We ran PBEsol on r²SCAN+rVV10 geometries on a perovskite cell of 8 SrTiO3 units with 6 of its strontium atoms replaced by barium (one quasi-random cell, stress-free, space group Cm, pseudocubic axes a ≤ b ≤ c) (remark: not checked against measurements) and found that its average Born effective charge of Ti along the a axis is 6.51 e, its mean Born effective charge Z*_bb of Ti is 6.40 e, its site-averaged BEC of Ti along c is 6.40 e, its average Born effective charge of O along the a axis is -3.08 e, its mean Born effective charge Z*_bb of O is -3.05 e and its site-averaged BEC of O along c is -3.05 e.
We ran PBEsol on r²SCAN+rVV10 geometries on anatase TiO2 with 1 Zr for Ti in 8 formula units ((101) film at -2% biaxial strain, space group Cm, the ideal anatase cell's axes) (remark: not checked against measurements) and found that its average Born effective charge of Ti along the a axis is 6.19 e, its mean Born effective charge Z*_bb of Ti is 6.66 e, its site-averaged BEC of Ti along c is 5.48 e, its average Born effective charge of Zr along the a axis is 5.77 e, its mean Born effective charge Z*_bb of Zr is 6.01 e and its site-averaged BEC of Zr along c is 5.76 e.
When anatase-phase TiO2 in which 1 La and 1 P replace Ti atoms in a cell of 8 formula units (lowest arrangement found, stress-free, space group P1, the ideal anatase cell's axes a ≤ b) is calculated with PBEsol on r²SCAN+rVV10 geometries (remark: not checked against measurements; the anatase cell is probably only metastable; the anatase cell is partly reconstructed), the average Born effective charge of Ti along the a axis is 5.99 e, the mean Born effective charge Z*_bb of Ti is 5.02 e, the site-averaged BEC of Ti along c is 4.81 e, the average Born effective charge of La along the a axis is 4.77 e, the mean Born effective charge Z*_bb of La is 4.30 e and the site-averaged BEC of La along c is 4.36 e.
When TiO2:Mg,W (rutile, 1 Mg_Ti + 1 W_Ti in 8 f.u.) (lowest arrangement found, stress-free, space group P1, the ideal rutile cell's axes a ≤ b) is calculated with PBEsol on r²SCAN+rVV10 geometries (remark: not checked against measurements), the average Born effective charge of Ti along the a axis is 5.90 e, the mean Born effective charge Z*_bb of Ti is 5.88 e, the site-averaged BEC of Ti along c is 6.78 e, the average Born effective charge of W along the a axis is 8.38 e, the mean Born effective charge Z*_bb of W is 8.58 e and the site-averaged BEC of W along c is 7.54 e.
When TiO2:Al (rutile, 4 Al_Ti + 2 V_O in 16 f.u.) (lowest arrangement found, stress-free, space group C2/m, the ideal rutile cell's axes a ≤ b) is calculated with PBEsol on r²SCAN+rVV10 geometries (remark: not checked against measurements), the average Born effective charge of Ti along the a axis is 4.68 e, the mean Born effective charge Z*_bb of Ti is 4.57 e, the site-averaged BEC of Ti along c is 6.37 e, the average Born effective charge of Al along the a axis is 3.79 e, the mean Born effective charge Z*_bb of Al is 3.87 e and the site-averaged BEC of Al along c is 3.43 e.
When a perovskite cell of 4 SrTiO3 units with 3 of its strontium atoms replaced by barium (lowest arrangement found, (001) film clamped to the lattice of SrRuO3, space group P4mm, pseudocubic axes a ≤ b) is calculated with PBEsol on r²SCAN+rVV10 geometries (remark: not checked against measurements; for one orientation of the dopants), the average Born effective charge of Ti along the a axis is 7.04 e, the mean Born effective charge Z*_bb of Ti is 7.04 e, the site-averaged BEC of Ti along c is 5.46 e, the average Born effective charge of O along the a axis is -3.25 e, the mean Born effective charge Z*_bb of O is -3.25 e and the site-averaged BEC of O along c is -2.76 e.
We ran PBEsol on r²SCAN+rVV10 geometries on TiO2:Al,Ta (rutile, 1 Al_Ti + 1 Ta_Ti in 8 f.u.) (lowest arrangement found, stress-free, space group Cm, the ideal rutile cell's axes a ≤ b) (remark: not checked against measurements) and found that its average Born effective charge of Ti along the a axis is 5.95 e, its mean Born effective charge Z*_bb of Ti is 5.95 e, its site-averaged BEC of Ti along c is 6.94 e, its average Born effective charge of Al along the a axis is 3.60 e, its mean Born effective charge Z*_bb of Al is 3.60 e and its site-averaged BEC of Al along c is 4.21 e.
When Ba-doped anatase TiO2 with 1 Ba substituting for Ti and 1 oxygen vacancy per 8 formula units (lowest arrangement found, stress-free, space group Cm, the ideal anatase cell's axes a ≤ b) is calculated with PBEsol on r²SCAN+rVV10 geometries (remark: not checked against measurements; the anatase cell is probably only metastable; the anatase cell is partly reconstructed; functionals give different space groups), the average Born effective charge of Ti along the a axis is 6.25 e, the mean Born effective charge Z*_bb of Ti is 5.21 e, the site-averaged BEC of Ti along c is 5.27 e, the average Born effective charge of Ba along the a axis is 2.85 e, the mean Born effective charge Z*_bb of Ba is 2.67 e and the site-averaged BEC of Ba along c is 3.13 e.
We ran PBEsol on r²SCAN+rVV10 geometries on rutile TiO2–GeO2 with (100) superlattice ordering (5 and 1 cation planes in turn, stress-free, space group P2/m, the ideal rutile cell's axes) (remark: not checked against measurements) and found that its average Born effective charge of Ti along the a axis is 5.68 e, its mean Born effective charge Z*_bb of Ti is 5.88 e, its site-averaged BEC of Ti along c is 7.65 e, its average Born effective charge of Ge along the a axis is 6.10 e, its mean Born effective charge Z*_bb of Ge is 5.23 e and its site-averaged BEC of Ge along c is 4.47 e.
When TiO2 anatase ((112) film at -1% biaxial strain, space group C2/c, the ideal anatase cell's axes a ≤ b) is calculated with PBEsol on r²SCAN+rVV10 geometries (remark: not checked against measurements), the average Born effective charge of Ti along the a axis is 6.57 e, the mean Born effective charge Z*_bb of Ti is 6.57 e, the site-averaged BEC of Ti along c is 5.72 e, the average Born effective charge of O along the a axis is -3.28 e, the mean Born effective charge Z*_bb of O is -3.28 e and the site-averaged BEC of O along c is -2.86 e.
We ran PBEsol on r²SCAN+rVV10 geometries on rutile TiO2–ZrO2 with (110) superlattice ordering (2 and 2 cation planes in turn, stress-free, space group P-1, the ideal rutile cell's axes a ≤ b) (remark: not checked against measurements) and found that its average Born effective charge of Ti along the a axis is 5.06 e, its mean Born effective charge Z*_bb of Ti is 4.95 e, its site-averaged BEC of Ti along c is 6.59 e, its average Born effective charge of Zr along the a axis is 5.88 e, its mean Born effective charge Z*_bb of Zr is 5.94 e and its site-averaged BEC of Zr along c is 6.45 e.
We ran PBEsol on r²SCAN+rVV10 geometries on rutile-type TiO2 ((111) film clamped to the lattice of WO2, space group C2/c, the ideal rutile cell's axes a ≤ b) (remark: not checked against measurements) and found that its average Born effective charge of Ti along the a axis is 5.37 e, its mean Born effective charge Z*_bb of Ti is 5.37 e, its site-averaged BEC of Ti along c is 7.29 e, its average Born effective charge of O along the a axis is -2.69 e, its mean Born effective charge Z*_bb of O is -2.69 e and its site-averaged BEC of O along c is -3.65 e.
When In-doped anatase TiO2 with 2 In substituting for Ti and 1 oxygen vacancy per 8 formula units (lowest arrangement found, stress-free, space group P1, the ideal anatase cell's axes a ≤ b) is calculated with PBEsol on r²SCAN+rVV10 geometries (remark: not checked against measurements; the anatase cell is probably only metastable; the anatase cell is partly reconstructed), the average Born effective charge of Ti along the a axis is 5.22 e, the mean Born effective charge Z*_bb of Ti is 4.78 e, the site-averaged BEC of Ti along c is 4.96 e, the average Born effective charge of In along the a axis is 3.86 e, the mean Born effective charge Z*_bb of In is 3.74 e and the site-averaged BEC of In along c is 4.07 e.
We ran PBEsol on r²SCAN+rVV10 geometries on Er-doped anatase TiO2 with 2 Er substituting for Ti and 1 oxygen vacancy per 12 formula units (lowest arrangement found, stress-free, space group P1, the ideal anatase cell's axes a ≤ b) (remark: not checked against measurements) and found that its average Born effective charge of Ti along the a axis is 6.07 e, its mean Born effective charge Z*_bb of Ti is 5.28 e, its site-averaged BEC of Ti along c is 5.30 e, its average Born effective charge of Er along the a axis is 4.18 e, its mean Born effective charge Z*_bb of Er is 4.10 e and its site-averaged BEC of Er along c is 4.19 e.
When TiO2:Al,Mo (rutile, 2 Al_Ti + 1 Mo_Ti in 8 f.u.) (lowest arrangement found, stress-free, space group Imm2, the ideal rutile cell's axes a ≤ b) is calculated with PBEsol on r²SCAN+rVV10 geometries (remark: not checked against measurements), the average Born effective charge of Ti along the a axis is 5.23 e, the mean Born effective charge Z*_bb of Ti is 5.23 e, the site-averaged BEC of Ti along c is 6.57 e, the average Born effective charge of Al along the a axis is 3.43 e, the mean Born effective charge Z*_bb of Al is 3.43 e and the site-averaged BEC of Al along c is 4.04 e.
When oxygen-deficient Gd-doped rutile TiO2 (2 Ti-site Gd and 1 O vacancy in 8 f.u.) (lowest arrangement found, stress-free, space group C2, the ideal rutile cell's axes a ≤ b) is calculated with PBEsol on r²SCAN+rVV10 geometries (remark: not checked against measurements), the average Born effective charge of Ti along the a axis is 5.13 e, the mean Born effective charge Z*_bb of Ti is 5.13 e, the site-averaged BEC of Ti along c is 5.89 e, the average Born effective charge of Gd along the a axis is 4.11 e, the mean Born effective charge Z*_bb of Gd is 4.11 e and the site-averaged BEC of Gd along c is 4.86 e.
We ran PBEsol on r²SCAN+rVV10 geometries on rutile-type TiO2 ((110) film strained 25% of the way to the lattice of IrO2, space group P42/mnm, the ideal rutile cell's axes a ≤ b) (remark: not checked against measurements; its symmetry isn't settled; one mode may be slightly unstable) and found that its average Born effective charge of Ti along the a axis is 6.41 e, its mean Born effective charge Z*_bb of Ti is 6.41 e, its site-averaged BEC of Ti along c is 7.62 e, its average Born effective charge of O along the a axis is -3.21 e, its mean Born effective charge Z*_bb of O is -3.21 e and its site-averaged BEC of O along c is -3.81 e.
When a coherent, periodic (110) multilayer of perovskite-phase SrTiO3 and CaTiO3 (1 and 1 cation planes in turn, stress-free, space group P42mc, pseudocubic axes a ≤ b) is calculated with PBEsol on r²SCAN+rVV10 geometries (remark: not checked against measurements), the average Born effective charge of Ti along the a axis is 6.82 e, the mean Born effective charge Z*_bb of Ti is 6.82 e, the site-averaged BEC of Ti along c is 5.92 e, the average Born effective charge of O along the a axis is -3.11 e, the mean Born effective charge Z*_bb of O is -3.11 e and the site-averaged BEC of O along c is -2.83 e.
When rutile-type TiO2 ((100) film strained 25% of the way to the lattice of RuO2, space group Pnnm, the ideal rutile cell's axes) is calculated with PBEsol on r²SCAN+rVV10 geometries (remark: not checked against measurements; its symmetry isn't settled), the average Born effective charge of Ti along the a axis is 6.40 e, the mean Born effective charge Z*_bb of Ti is 6.36 e, the site-averaged BEC of Ti along c is 7.63 e, the average Born effective charge of O along the a axis is -3.20 e, the mean Born effective charge Z*_bb of O is -3.18 e and the site-averaged BEC of O along c is -3.82 e.
When Lu-doped anatase TiO2 with 2 Lu substituting for Ti and 1 oxygen vacancy per 12 formula units (lowest arrangement found, stress-free, space group P1, the ideal anatase cell's axes a ≤ b) is calculated with PBEsol on r²SCAN+rVV10 geometries (remark: not checked against measurements), the average Born effective charge of Ti along the a axis is 6.07 e, the mean Born effective charge Z*_bb of Ti is 5.29 e, the site-averaged BEC of Ti along c is 5.30 e, the average Born effective charge of Lu along the a axis is 4.15 e, the mean Born effective charge Z*_bb of Lu is 4.06 e and the site-averaged BEC of Lu along c is 4.14 e.
We ran PBEsol on r²SCAN+rVV10 geometries on perovskite-type SrTiO3 in which lanthanum replaces 1 of the strontium atoms and scandium replaces 1 of the titanium atoms in 8 formula units (one quasi-random cell, stress-free, space group R3, pseudocubic axes a ≤ b ≤ c) (remark: not checked against measurements) and found that its average Born effective charge of Ti along the a axis is 6.66 e, its mean Born effective charge Z*_bb of Ti is 6.66 e, its site-averaged BEC of Ti along c is 6.66 e, its average Born effective charge of Sc along the a axis is 4.98 e, its mean Born effective charge Z*_bb of Sc is 4.98 e and its site-averaged BEC of Sc along c is 4.98 e.
When rutile-structured TiO2 with 1 zinc substituted for titanium and 2 interstitially incorporated hydrogen per 8 formula units (lowest arrangement found, stress-free, space group Cm, the ideal rutile cell's axes a ≤ b) is calculated with PBEsol on r²SCAN+rVV10 geometries (remark: not checked against measurements), the average Born effective charge of Ti along the a axis is 5.46 e, the mean Born effective charge Z*_bb of Ti is 5.65 e, the site-averaged BEC of Ti along c is 6.85 e, the average Born effective charge of Zn along the a axis is 2.70 e, the mean Born effective charge Z*_bb of Zn is 2.57 e and the site-averaged BEC of Zn along c is 2.81 e.
We ran PBEsol on r²SCAN+rVV10 geometries on a (101) superlattice of rutile TiO2 and SiO2 (1 and 3 cation planes in turn, stress-free, space group P21, the ideal rutile cell's axes) (remark: not checked against measurements) and found that its average Born effective charge of Ti along the a axis is 5.87 e, its mean Born effective charge Z*_bb of Ti is 6.23 e, its site-averaged BEC of Ti along c is 5.04 e, its average Born effective charge of Si along the a axis is 3.95 e, its mean Born effective charge Z*_bb of Si is 3.89 e and its site-averaged BEC of Si along c is 4.64 e.
When rutile-structured TiO2 with 1 magnesium substituted for titanium and 2 interstitially incorporated hydrogen per 16 formula units (lowest arrangement found, stress-free, space group P-1, the ideal rutile cell's axes a ≤ b) is calculated with PBEsol on r²SCAN+rVV10 geometries (remark: not checked against measurements; the rutile cell can't hold a distortion that may lower it), the average Born effective charge of Ti along the a axis is 5.77 e, the mean Born effective charge Z*_bb of Ti is 5.94 e, the site-averaged BEC of Ti along c is 7.26 e, the average Born effective charge of Mg along the a axis is 2.49 e, the mean Born effective charge Z*_bb of Mg is 2.41 e and the site-averaged BEC of Mg along c is 2.51 e.